layered hexagonal (held flat) AlN with Gd on 8.33% of the cation sites, clamped to the wurtzite phase's (0001) plane at -1% biaxial strain, one quasi-random Al44Gd4N48 cell by DFT (r2SCAN) (remark: not checked against measurements) -> energy relative to the wz film 501.9 meV per formula unit
(Mg, Ta) co-doped layered hexagonal AlN with 16.7% Mg and 8.33% Ta on the cation sites, layers held flat, in-plane lattice fixed to that of wurtzite (0001) at -2% biaxial strain, one Al36Mg8Ta4N48 special quasirandom structure by DFT (PBEsol) (remark: not checked against measurements) -> energy relative to the wz film 438.1 meV per formula unit
layered hexagonal (held flat) GaN with La on 33.3% of the cation sites, clamped to the wurtzite phase's (0001) plane at +1% biaxial strain, one quasi-random Ga32La16N48 cell by DFT (LDA) (remark: not checked against measurements) -> energy relative to the wz film 305.4 meV per formula unit
layered hexagonal GaN alloyed with Y (8.33% of the cation sublattice), flat layers imposed, in-plane lattice fixed to that of wurtzite (0001) at +3% biaxial strain, one Ga44Y4N48 special quasirandom structure by DFT (r2SCAN) (remark: not checked against measurements) -> energy relative to the wz film 376.9 meV per formula unit
layered hexagonal (held flat) Al0.67Sc0.33N with Ga on 16.7% of the cation sites, clamped to the wurtzite phase's (0001) plane at +2% biaxial strain, one quasi-random Al24Sc16Ga8N48 cell by DFT (LDA) (remark: not checked against measurements) -> energy relative to the wz film 114.8 meV per formula unit
layered hexagonal GaN alloyed with Y (33.3% of the cation sublattice), flat layers imposed, in-plane lattice fixed to that of wurtzite (0001) at +2% biaxial strain, one Ga32Y16N48 special quasirandom structure by DFT (r2SCAN) (remark: not checked against measurements) -> energy relative to the wz film 256.3 meV per formula unit
layered hexagonal AlN alloyed with Sc (16.7% of the cation sublattice), flat layers imposed, in-plane lattice fixed to that of wurtzite (0001) at +1% biaxial strain, one Al40Sc8N48 special quasirandom structure by HSE06 on r²SCAN+rVV10 geometries (remark: not checked against measurements) -> energy relative to the wz film 257.3 meV per formula unit
layered hexagonal AlN alloyed with Lu (33.3% of the cation sublattice), flat layers imposed, in-plane lattice fixed to that of wurtzite (0001) at -3% biaxial strain, one Al32Lu16N48 special quasirandom structure by DFT (r2SCAN) (remark: not checked against measurements) -> energy relative to the wz film 526.4 meV per formula unit
layered hexagonal AlN alloyed with Lu (16.7% of the cation sublattice), flat layers imposed, in-plane lattice fixed to that of wurtzite (0001) at +3% biaxial strain, one Al40Lu8N48 special quasirandom structure by DFT (PBEsol) (remark: not checked against measurements) -> energy relative to the wz film 156.6 meV per formula unit
layered hexagonal Al0.67Sc0.33N alloyed with La (16.7% of the cation sublattice), flat layers imposed, in-plane lattice fixed to that of wurtzite (0001) at +1% biaxial strain, one Al24Sc16La8N48 special quasirandom structure by r²SCAN+rVV10 (remark: not checked against measurements) -> energy relative to the wz film 213.1 meV per formula unit
layered hexagonal ZnO with buckling suppressed by constraint, lattice-matched in plane to wurtzite (0001), biaxially strained by -1% by DFT (r2SCAN) (remark: not checked against measurements) -> energy relative to the wz film 306.3 meV per formula unit
layered hexagonal (held flat) AlN with Gd on 16.7% of the cation sites, clamped to the wurtzite phase's (0001) plane at +3% biaxial strain, one quasi-random Al40Gd8N48 cell by DFT (LDA) (remark: not checked against measurements) -> energy relative to the wz film 218.9 meV per formula unit